PBEsol run on monoclinic AlNbO4 finished: PBEsol temperature derivative of pressure at constant volume and 300 K = 1.95 MPa/K
PBEsol run on SrNdBi6 intermetallic (space group No. 225) finished: PBEsol temperature derivative of pressure at constant volume and 300 K = 3.47 MPa/K, PBEsol adiabatic pressure derivative of temperature (∂T/∂p)_S at 300 K = 13.7 K/GPa
PBEsol run on ZrMoP (space group P-62m) finished: PBEsol temperature derivative of pressure at constant volume and 300 K = 4.10 MPa/K
PBEsol run on Zr3Cu4Ge2 (zirconium copper germanide) (space group No. 189) finished: PBEsol temperature derivative of pressure at constant volume and 300 K = 4.58 MPa/K
PBEsol run on NbW3 intermetallic (space group No. 225) finished: PBEsol temperature derivative of pressure at constant volume and 300 K = 3.93 MPa/K, magnitude of the PBEsol mean coefficient of linear thermal expansion αL at 300 K = 4.6 10⁻⁶/K
PBEsol run on HoTl (space group Pm-3m) finished: PBEsol temperature derivative of pressure at constant volume and 300 K = 3.14 MPa/K, magnitude of (∂P/∂T)_V at 300 K from PBEsol = 3.14 MPa/K
PBEsol run on xenotime-type LuPO4 finished: PBEsol temperature derivative of pressure at constant volume and 300 K = 1.91 MPa/K
PBEsol run on rocksalt ScAs (space group No. 225) finished: PBEsol temperature derivative of pressure at constant volume and 300 K = 2.83 MPa/K
PBEsol run on monoclinic RuP4 finished: PBEsol temperature derivative of pressure at constant volume and 300 K = 2.55 MPa/K, magnitude of the PBEsol mean coefficient of linear thermal expansion αL at 300 K = 5.3 10⁻⁶/K
PBEsol run on Ru2NbAl intermetallic (space group No. 225) finished: PBEsol temperature derivative of pressure at constant volume and 300 K = 4.57 MPa/K
PBEsol run on ScNbGaC (space group P63mc) finished: PBEsol temperature derivative of pressure at constant volume and 300 K = 2.98 MPa/K
PBEsol run on ScNiAl2 intermetallic (space group No. 63) finished: PBEsol temperature derivative of pressure at constant volume and 300 K = 3.50 MPa/K